First-principles data

Task: estimate the transition-state theory on RPBE//r²SCAN+rVV10 result for the etch step (*Si)2CF2 + HF(g) → (*Si)CHF2 + *SiF (HF breaking the C-Si back bond; once the site has reacted with 1 F2; C in place of the reacting Si atom) on F/Si(100)-(2×1) with F-Si-Si-F dimers (1.18 nm² surface cell) (remark: r2SCAN+rVV10 missed its lab check on barriers).
Answer: log10 of the rate of crossing the barrier in s⁻¹ (from the gas at 1 Torr, per free site, 25 °C) -31.9, log10 of the rate of crossing the barrier in s⁻¹ (from the gas at 1 Torr, per free site, 250 °C) -16.9 and log10 of the rate of crossing the barrier in s⁻¹ (from the gas at 1 Torr, per free site, 600 °C) -8.8

Q: What does transition-state theory on HSE06-D3(BJ)//r²SCAN+rVV10 give for the etch step (*O)3Si(OH) + HF(g) → (*O)2SiF(OH) + *OH (HF breaking the Si-O back bond) on amorphous SiO$_{2}$ with a free OH density of 1.4 nm⁻² (Si site with initial Si-O bond lengths of 1.62, 1.63, 1.65 and 1.66 Å, cleavage of the 1.66 Å bond, 1.45 nm² surface cell) (remark: r2SCAN+rVV10 missed its lab check on barriers; one patch of a glass that a learned potential made; one site of one small amorphous model; the surface is metastable, as it has a lower form)?
A: The log10 of the rate of crossing the barrier in s⁻¹ (from the gas at 1 Torr, per free site, 25 °C) is -4.5, the log10 of the rate of crossing the barrier in s⁻¹ (from the gas at 1 Torr, per free site, 250 °C) is -1.6, the log10 of the rate of crossing the barrier in s⁻¹ (from the gas at 1 Torr, per free site, 600 °C) is 0.1, the log10 of the rate constant of crossing the barrier in s⁻¹ (from the adsorbed state, 25 °C) is -0.5, the log10 of the rate constant of crossing the barrier in s⁻¹ (from the adsorbed state, 250 °C) is 4.8 and the log10 of the rate constant of crossing the barrier in s⁻¹ (from the adsorbed state, 600 °C) is 7.6.